{"compound": "InAlBAs3", "space_group": "P3m1", "method": "HSE06", "single-crystal elastic constant C44 [GPa]": 38.46, "Poisson's ratio νH in the Hill approximation": 0.264, "Vickers hardness HV from an empirical formula [GPa]": 6.447, "longitudinal wave velocity of the polycrystalline aggregate [km s⁻¹]": 5.234, "vt (polycrystal) [km s⁻¹]": 2.965, "θD from elastic constants [K]": 353.0}
{"compound": "CdHg5Se3Te3", "space_group": "P3m1", "method": "PET-OMAD-S (machine-learned potential)", "single-crystal elastic constant C44 [GPa]": 10.63, "Poisson's ratio νH in the Hill approximation": 0.371, "longitudinal wave velocity of the polycrystalline aggregate [km s⁻¹]": 2.838, "vt (polycrystal) [km s⁻¹]": 1.287, "θD from elastic constants [K]": 136.6}
{"compound": "CGe9Si2", "space_group": "P3m1", "method": "PET-MAD-S 1.6 (machine-learned potential)", "single-crystal elastic constant C44 [GPa]": 40.83, "Poisson's ratio νH in the Hill approximation": 0.242, "Vickers hardness HV from an empirical formula [GPa]": 7.359, "longitudinal wave velocity of the polycrystalline aggregate [km s⁻¹]": 5.424, "vt (polycrystal) [km s⁻¹]": 3.166, "θD from elastic constants [K]": 381.7}
{"compound": "BeCd2ZnS4", "space_group": "R3m", "method": "PET-OMAD-S+D3(BJ) (machine-learned potential)", "single-crystal elastic constant C44 [GPa]": 19.14, "Poisson's ratio νH in the Hill approximation": 0.354, "longitudinal wave velocity of the polycrystalline aggregate [km s⁻¹]": 4.827, "vt (polycrystal) [km s⁻¹]": 2.294, "θD from elastic constants [K]": 283.3}
{"compound": "MgHfO3", "space_group": "R-3", "method": "SevenNet-0 (machine-learned potential)", "single-crystal elastic constant C44 [GPa]": 65.45, "Poisson's ratio νH in the Hill approximation": 0.297, "longitudinal wave velocity of the polycrystalline aggregate [km s⁻¹]": 5.774, "vt (polycrystal) [km s⁻¹]": 3.102, "θD from elastic constants [K]": 454.1}
{"compound": "Cd4S2SeTe", "space_group": "I-4", "method": "PET-MAD-S 1.6 (machine-learned potential)", "single-crystal elastic constant C44 [GPa]": 21.88, "Poisson's ratio νH in the Hill approximation": 0.368, "longitudinal wave velocity of the polycrystalline aggregate [km s⁻¹]": 3.643, "vt (polycrystal) [km s⁻¹]": 1.667, "θD from elastic constants [K]": 183.2}
{"compound": "CSi5", "space_group": "P3m1", "method": "PET-OMAD-S (machine-learned potential)", "single-crystal elastic constant C44 [GPa]": 52.36, "Poisson's ratio νH in the Hill approximation": 0.264, "Vickers hardness HV from an empirical formula [GPa]": 8.775, "longitudinal wave velocity of the polycrystalline aggregate [km s⁻¹]": 8.424, "vt (polycrystal) [km s⁻¹]": 4.769, "θD from elastic constants [K]": 620.0}
{"compound": "LaCo2Ga2", "space_group": "I4/mmm", "method": "MACE-MPA-0 (machine-learned potential)", "single-crystal elastic constant C44 [GPa]": 31.76, "Poisson's ratio νH in the Hill approximation": 0.325, "longitudinal wave velocity of the polycrystalline aggregate [km s⁻¹]": 4.181, "vt (polycrystal) [km s⁻¹]": 2.128, "θD from elastic constants [K]": 272.2}
{"compound": "HfWSn", "space_group": "I4/mmm", "method": "PET-MAD-S 1.6 (machine-learned potential)", "single-crystal elastic constant C44 [GPa]": 57.66, "Poisson's ratio νH in the Hill approximation": 0.396}
{"compound": "CsYTe2", "space_group": "R3m", "method": "PET-OMat-S (machine-learned potential)", "single-crystal elastic constant C44 [GPa]": 14.35, "Poisson's ratio νH in the Hill approximation": 0.262, "longitudinal wave velocity of the polycrystalline aggregate [km s⁻¹]": 3.034, "vt (polycrystal) [km s⁻¹]": 1.723, "θD from elastic constants [K]": 166.4}
{"compound": "BaHfV2O8", "space_group": "P-3m1", "method": "PET-OMat-S (machine-learned potential)", "single-crystal elastic constant C44 [GPa]": 27.21, "Poisson's ratio νH in the Hill approximation": 0.306, "longitudinal wave velocity of the polycrystalline aggregate [km s⁻¹]": 4.802, "vt (polycrystal) [km s⁻¹]": 2.540, "θD from elastic constants [K]": 326.9}
{"compound": "MgBeZn2O4", "space_group": "I-42m", "method": "SevenNet-l3i5 (machine-learned potential)", "single-crystal elastic constant C44 [GPa]": 86.20, "Poisson's ratio νH in the Hill approximation": 0.327, "longitudinal wave velocity of the polycrystalline aggregate [km s⁻¹]": 6.997, "vt (polycrystal) [km s⁻¹]": 3.545, "θD from elastic constants [K]": 536.0}
{"compound": "CaBePH", "space_group": "P3m1", "method": "MACE-MPA-0 (machine-learned potential)", "single-crystal elastic constant C44 [GPa]": 51.04, "Poisson's ratio νH in the Hill approximation": 0.183, "longitudinal wave velocity of the polycrystalline aggregate [km s⁻¹]": 7.521, "vt (polycrystal) [km s⁻¹]": 4.684, "θD from elastic constants [K]": 644.2}
{"compound": "Hg2Zn2Se3Te", "space_group": "P-4m2", "method": "LDA", "single-crystal elastic constant C44 [GPa]": 21.69, "Poisson's ratio νH in the Hill approximation": 0.364, "longitudinal wave velocity of the polycrystalline aggregate [km s⁻¹]": 3.433, "vt (polycrystal) [km s⁻¹]": 1.587, "θD from elastic constants [K]": 179.6}
{"compound": "RbMg4P2Sb", "space_group": "P4/mmm", "method": "PET-OMat-S (machine-learned potential)", "single-crystal elastic constant C44 [GPa]": 1.53, "Poisson's ratio νH in the Hill approximation": 0.328}
{"compound": "TlGa2Al3As6", "space_group": "P3m1", "method": "GFN1-xTB (tight binding)", "single-crystal elastic constant C44 [GPa]": 13.00, "Poisson's ratio νH in the Hill approximation": 0.334, "longitudinal wave velocity of the polycrystalline aggregate [km s⁻¹]": 4.009, "vt (polycrystal) [km s⁻¹]": 2.001, "θD from elastic constants [K]": 230.5}
{"compound": "Ga2Al2BSb5", "space_group": "R3m", "method": "PET-OMAD-S (machine-learned potential)", "single-crystal elastic constant C44 [GPa]": 26.29, "Poisson's ratio νH in the Hill approximation": 0.274, "Vickers hardness HV from an empirical formula [GPa]": 4.408, "longitudinal wave velocity of the polycrystalline aggregate [km s⁻¹]": 4.294, "vt (polycrystal) [km s⁻¹]": 2.395, "θD from elastic constants [K]": 266.2}
{"compound": "La4Al2O", "space_group": "I4/mmm", "method": "SevenNet-0 (machine-learned potential)", "single-crystal elastic constant C44 [GPa]": 4.92, "Poisson's ratio νH in the Hill approximation": 0.397}
{"compound": "Sn2GeSi9", "space_group": "P3m1", "method": "HSE06", "single-crystal elastic constant C44 [GPa]": 44.22, "Poisson's ratio νH in the Hill approximation": 0.232, "Vickers hardness HV from an empirical formula [GPa]": 8.065, "longitudinal wave velocity of the polycrystalline aggregate [km s⁻¹]": 6.642, "vt (polycrystal) [km s⁻¹]": 3.924, "θD from elastic constants [K]": 458.8}
{"compound": "Mo3RuN4", "space_group": "P-3m1", "method": "PET-MAD-S 1.6 (machine-learned potential)", "remark": "doubtful: the cell is unstable against strain in DFT", "single-crystal elastic constant C44 [GPa]": 136.3, "Poisson's ratio νH in the Hill approximation": 0.316, "longitudinal wave velocity of the polycrystalline aggregate [km s⁻¹]": 6.702, "vt (polycrystal) [km s⁻¹]": 3.477, "θD from elastic constants [K]": 539.2}
{"compound": "B2Al4Sb5As", "space_group": "P3m1", "method": "PET-OMAD-S (machine-learned potential)", "single-crystal elastic constant C44 [GPa]": 29.30, "Poisson's ratio νH in the Hill approximation": 0.275, "Vickers hardness HV from an empirical formula [GPa]": 5.021, "longitudinal wave velocity of the polycrystalline aggregate [km s⁻¹]": 4.795, "vt (polycrystal) [km s⁻¹]": 2.671, "θD from elastic constants [K]": 306.4}
{"compound": "CsFeF6", "space_group": "R-3m", "method": "B3LYP", "single-crystal elastic constant C44 [GPa]": 3.62, "largest local magnetic moment (spin contribution) [Bohr magnetons]": 2.540, "Poisson's ratio νH in the Hill approximation": 0.306, "longitudinal wave velocity of the polycrystalline aggregate [km s⁻¹]": 2.317, "vt (polycrystal) [km s⁻¹]": 1.225, "θD from elastic constants [K]": 153.3}
{"compound": "LaIrAl3", "space_group": "I4mm", "method": "SevenNet-0 (machine-learned potential)", "remark": "doubtful: it relaxed to a cell whose proportions differ from the given one's by over 8%", "single-crystal elastic constant C44 [GPa]": 26.78, "Poisson's ratio νH in the Hill approximation": 0.391, "longitudinal wave velocity of the polycrystalline aggregate [km s⁻¹]": 4.560, "vt (polycrystal) [km s⁻¹]": 1.931, "θD from elastic constants [K]": 237.1}
{"compound": "AuNi2Sn", "space_group": "P4/mmm", "method": "PET-OMat-S (machine-learned potential)", "single-crystal elastic constant C44 [GPa]": 70.58, "Poisson's ratio νH in the Hill approximation": 0.367, "longitudinal wave velocity of the polycrystalline aggregate [km s⁻¹]": 4.077, "vt (polycrystal) [km s⁻¹]": 1.869, "θD from elastic constants [K]": 255.1}
{"compound": "PdS", "space_group": "P42/mmc", "method": "r2SCAN", "single-crystal elastic constant C44 [GPa]": 12.84, "highest Gamma-point phonon wavenumber of the calculated cell [1/cm]": 413.1, "Poisson's ratio νH in the Hill approximation": 0.409, "longitudinal wave velocity of the polycrystalline aggregate [km s⁻¹]": 4.790, "vt (polycrystal) [km s⁻¹]": 1.876, "θD from elastic constants [K]": 238.0}
{"compound": "In2GaAl2P5", "space_group": "I-4m2", "method": "GFN1-xTB (tight binding)", "single-crystal elastic constant C44 [GPa]": 39.16, "Poisson's ratio νH in the Hill approximation": 0.308, "Vickers hardness HV from an empirical formula [GPa]": 4.719, "longitudinal wave velocity of the polycrystalline aggregate [km s⁻¹]": 5.593, "vt (polycrystal) [km s⁻¹]": 2.945, "θD from elastic constants [K]": 342.7}
{"compound": "Ga6NP2As3", "space_group": "P3m1", "method": "PET-OMat-S (machine-learned potential)", "single-crystal elastic constant C44 [GPa]": 37.19, "Poisson's ratio νH in the Hill approximation": 0.271, "Vickers hardness HV from an empirical formula [GPa]": 5.752, "longitudinal wave velocity of the polycrystalline aggregate [km s⁻¹]": 5.027, "vt (polycrystal) [km s⁻¹]": 2.818, "θD from elastic constants [K]": 339.8}
{"compound": "In2Ga2Se3Te", "space_group": "R3m", "method": "SevenNet-l3i5+D3(BJ) (machine-learned potential)", "single-crystal elastic constant C44 [GPa]": 6.88, "Poisson's ratio νH in the Hill approximation": 0.315}
{"compound": "SrCaSb", "space_group": "I4/mmm", "method": "PBEsol", "single-crystal elastic constant C44 [GPa]": 22.08, "Poisson's ratio νH in the Hill approximation": 0.204, "longitudinal wave velocity of the polycrystalline aggregate [km s⁻¹]": 4.072, "vt (polycrystal) [km s⁻¹]": 2.482, "θD from elastic constants [K]": 253.3}
{"compound": "HgGa4Sb4Te", "space_group": "R3m", "method": "PET-OMat-S (machine-learned potential)", "single-crystal elastic constant C44 [GPa]": 21.30, "Poisson's ratio νH in the Hill approximation": 0.252, "longitudinal wave velocity of the polycrystalline aggregate [km s⁻¹]": 3.524, "vt (polycrystal) [km s⁻¹]": 2.028, "θD from elastic constants [K]": 212.8}
{"compound": "ZrNiGe", "space_group": "P63mc", "method": "PET-OMat-S (machine-learned potential)", "single-crystal elastic constant C44 [GPa]": 97.14, "Poisson's ratio νH in the Hill approximation": 0.255, "longitudinal wave velocity of the polycrystalline aggregate [km s⁻¹]": 5.694, "vt (polycrystal) [km s⁻¹]": 3.264, "θD from elastic constants [K]": 427.7}
{"compound": "Y2ZnNi3", "space_group": "R-3m", "method": "PET-OMat-S (machine-learned potential)", "single-crystal elastic constant C44 [GPa]": 22.96, "Poisson's ratio νH in the Hill approximation": 0.340, "longitudinal wave velocity of the polycrystalline aggregate [km s⁻¹]": 4.577, "vt (polycrystal) [km s⁻¹]": 2.256, "θD from elastic constants [K]": 298.1}